First-principles data

reactant complex (RC) for WCl5 + CH3C(O)OH → W(CH3C(O)O)Cl4 + HCl (protolysis, gas phase), doublet spin state | PBE0-D3(BJ)//ωB97X-D3(BJ) (remark: not checked against measurements; strong spin-orbit coupling is left out) | 298 K enthalpy referenced to the isolated reactants -93.1 kJ mol⁻¹
the reactant complex of the gas-phase oxidative addition Rh(acac)(CO) + HBr → RhH(acac)Br(CO), singlet; acac: acetylacetonate | PBE0-D3(BJ)//ωB97X-D3(BJ) (remark: not checked against measurements) | 298 K enthalpy referenced to the isolated reactants -84.2 kJ mol⁻¹
an intermediate of the gas-phase ligand exchange Sc(Me-amd)Cp2 + AlH3 → ScHCp2 + AlH2(Me-amd), singlet, with both the old and the new bonds; Me-amd: N,N'-dimethylacetamidinate | ωB97M-V//ωB97X-D3(BJ) (remark: not checked against measurements) | 298 K enthalpy referenced to the isolated reactants -152.0 kJ mol⁻¹
product complex of the gas-phase abstraction Mo(PhMe)2 + OH → Mo(cyclo[C(CH2)CHCHCHCHCH])(PhMe) + H2O, doublet spin state | PW6B95-D3(BJ)//ωB97X-D3(BJ) (remark: not checked against measurements) | 298 K enthalpy referenced to the isolated reactants -142.4 kJ mol⁻¹
product complex of the gas-phase protolysis Rh(CH2CHCHCH2)Cp + CH3OH → Rh(CH2CHCHCH2)(CH3O) + CpH, total electron spin 0 | PBE0-D3(BJ)//ωB97X-D3(BJ) (remark: not checked against measurements) | 298 K enthalpy referenced to the isolated reactants 93.5 kJ mol⁻¹
entrance-channel complex of the gas-phase HfHCl3 + AlH3 → HfH2Cl2 + AlH2Cl exchange reaction, total electron spin 0 | PW6B95-D3(BJ)//ωB97X-D3(BJ) (remark: not checked against measurements) | 298 K enthalpy referenced to the isolated reactants -162.4 kJ mol⁻¹
the reactant complex of the gas-phase protolysis RuCl2(CO)3 + HCOOH → Ru(HCOO)Cl(CO)3 + HCl, singlet | PBE0-D3(BJ)//ωB97X-D3(BJ) (remark: not checked against measurements) | 298 K enthalpy referenced to the isolated reactants -128.6 kJ mol⁻¹
reactant complex of the gas-phase protolysis Ir(acac)3 + CH3OH → Ir(CH3O)(acac)2 + Hacac, singlet; Hacac: acetylacetone (enol), acac: acetylacetonate | ωB97M-V//ωB97X-D3(BJ) (remark: not checked against measurements) | 298 K enthalpy referenced to the isolated reactants -36.9 kJ mol⁻¹
reactant complex of the gas-phase abstraction Cu(Me-amd) + OH → Cu(CH3NC(CH2)NCH3) + H2O, doublet; Me-amd: N,N'-dimethylacetamidinate | PBE0-D3(BJ)//ωB97X-D3(BJ) (remark: not checked against measurements) | 298 K enthalpy referenced to the isolated reactants -290.8 kJ mol⁻¹
the reactant complex of the gas-phase ligand exchange Hf(C2H5)Cl3 + Zn(C2H5)2 → Hf(C2H5)2Cl2 + Zn(C2H5)Cl, singlet | ωB97M-V//ωB97X-D3(BJ) (remark: not checked against measurements) | 298 K enthalpy referenced to the isolated reactants -23.5 kJ mol⁻¹
pre-reaction complex of the gas-phase oxidative addition Ru(CO)4 + H2S → RuH(SH)(CO)4, total electron spin 0 | PW6B95-D3(BJ)//ωB97X-D3(BJ) (remark: not checked against measurements) | 298 K enthalpy referenced to the isolated reactants -58.0 kJ mol⁻¹
reactant complex (RC) for Zn(C2H5)2 + (CH3)3CNH2 → Zn((CH3)3CNH)(C2H5) + C2H6 (protolysis, gas phase), total electron spin 0 | PW6B95-D3(BJ)//ωB97X-D3(BJ) (remark: not checked against measurements) | 298 K enthalpy referenced to the isolated reactants -43.9 kJ mol⁻¹
reactant complex of the gas-phase ligand exchange Ir(acac)(cod) + BCl3 → Ir(cod)Cl + BCl2OC(CH3)(CHC(CH3)(O)), singlet; acac: acetylacetonate, cod: 1,5-cyclooctadiene | ωB97M-V//ωB97X-D3(BJ) (remark: not checked against measurements) | 298 K enthalpy referenced to the isolated reactants -44.6 kJ mol⁻¹
reactant complex of the gas-phase ligand exchange Ru(Me-amd)2(CO)2 + SiH2I2 → Ru(Me-amd)I(CO)2 + SiH2IN(C(CH3)(NCH3))(CH3), singlet; Me-amd: N,N'-dimethylacetamidinate | r2SCAN-D4//ωB97X-D3(BJ) (remark: not checked against measurements) | 298 K enthalpy referenced to the isolated reactants -35.1 kJ mol⁻¹
intermediate along the protonolysis pathway PtF6(g) + HI(g) → PtF5I(g) + HF(g), triplet, whose only reacting bonds are the old Pt-F and the new H-F | PBE0-D3(BJ)//ωB97X-D3(BJ) (remark: not checked against measurements; strong spin-orbit coupling is left out) | 298 K enthalpy referenced to the isolated reactants -219.0 kJ mol⁻¹
reactant complex of the gas-phase reaction Mo(cyclo[CH2CHCHCHCHCHCH])(CO)2 + Si(OH)(NH2)3 → MoH(cyclo[CH2CHCHCHCHCHCH])(OSi(NH2)3)(CO)2, singlet; second reactant: a molecular model of a silanol on nitride; surface modeled: silicon nitride | r2SCAN-D4//ωB97X-D3(BJ) (remark: not checked against measurements) | 298 K enthalpy referenced to the isolated reactants -138.5 kJ mol⁻¹
reactant complex of the gas-phase protolysis Si(CH3)3(N(CH3)2) + CH3C(O)OH → Si(CH3)2(N(CH3)2)(OC(CH3)(O)) + CH4, total electron spin 0 | PBE0-D3(BJ)//ωB97X-D3(BJ) (remark: not checked against measurements) | 298 K enthalpy referenced to the isolated reactants -47.2 kJ mol⁻¹
pre-reaction complex of the gas-phase abstraction Al(N(CH3)2)3 + F → Al(CH3NCH2)(N(CH3)2)2 + HF, doublet spin state | ωB97M-V//ωB97X-D3(BJ) (remark: not checked against measurements) | 298 K enthalpy referenced to the isolated reactants -409.6 kJ mol⁻¹
reactant complex (RC) for the abstraction Al(CH3)2Cl(g) + NH2(g) → Al(CH2)(CH3)Cl(g) + NH3(g), doublet spin state | PBE0-D3(BJ)//ωB97X-D3(BJ) (remark: not checked against measurements) | 298 K enthalpy referenced to the isolated reactants -130.1 kJ mol⁻¹
product-complex minimum on the gas-phase potential energy surface for the protolysis RuH(O)F3 + H2 → RuH2(O)F2 + HF, total electron spin 0 | ωB97M-V//ωB97X-D3(BJ) (remark: not checked against measurements; a species has a lower, rearranged form) | 298 K enthalpy referenced to the isolated reactants -83.1 kJ mol⁻¹
the reactant complex of the gas-phase protolysis RhF6 + H2O2 → Rh(OOH)F5 + HF, quartet | PBE0-D3(BJ)//ωB97X-D3(BJ) (remark: not checked against measurements) | 298 K enthalpy referenced to the isolated reactants -224.1 kJ mol⁻¹
reactant complex (RC) of the silylation MoI4(g) + SiHCl3(g) → Mo(SiCl3)I3(g) + HI(g), S = 1 | PBE0-D3(BJ)//ωB97X-D3(BJ) (remark: not checked against measurements) | 298 K enthalpy referenced to the isolated reactants -14.5 kJ mol⁻¹
reactant complex of the gas-phase abstraction Ru(MeCp)2 + Cl → Ru(cyclo[C(CH2)CHCHCHCH])(MeCp) + HCl, doublet spin state | r2SCAN-D4//ωB97X-D3(BJ) (remark: not checked against measurements) | 298 K enthalpy referenced to the isolated reactants -128.4 kJ mol⁻¹
the reactant complex of the gas-phase ligand exchange NiHCl + SiH4 → NiH2 + SiH3Cl, triplet | PW6B95-D3(BJ)//ωB97X-D3(BJ) (remark: not checked against measurements) | 298 K enthalpy referenced to the isolated reactants -33.1 kJ mol⁻¹